[LDA] pyrite-type plumbic oxide, Zn on the Pb site, with 12.5% zinc: total magnetic moment per cell = 2.074 μ_B, largest atomic spin magnetic moment = 0.253 μ_B
[r2SCAN] Ba4BrGeITe (P2/m): V/N = 42.9 Å3/atom
[r2SCAN+D3(BJ)] HfS2Se2Sn (P3m1), Br on the Se site (site 2 of 4), 1-in-16 replacement: calculated gap between the highest occupied and lowest unoccupied levels = 0.000 eV
[PET-OMat-S (machine-learned potential)] AlCu2InSe4 (I-42m): E_form = -0.53 eV per atom
[HSE06] AgGa2IS3 (Cm), Se on the S site (next to 2 Ag and 2 Ga), 1-in-15 replacement: lattice parameter along the a axis = 12.97 angstrom, length of lattice vector b = 3.761 angstrom, lattice parameter c = 7.368 angstrom, mean dopant–neighbour distance over the 4 closest atoms = 2.550 angstrom, relative change in mean atomic volume = 0.947 %
[r2SCAN+D4] CdRb2S4Zn2 (C2/m), (010)-oriented surface, 5.8 Å thick film: γ_surf = 0.67 J/m2
[LDA] BiCo2Cu2In2Sb (Pm): E_form = 0.06 eV per atom
[PET-MAD-S 1.6 (machine-learned potential)] PtPd3P (C2/m), (100) surface, 10.9 Å film: γ_surf = 1.50 J/m2